Computed values

crystal & symmetry & functional & volume [A^3/atom] \\
\hline
hexagonal YZrFe8B2 & P6/mmm, No. 191 & r2SCAN meta-GGA & 12.7 \\
orthorhombic ZnVSiO4 & Imma, No. 74 & r2SCAN meta-GGA & 9.8 \\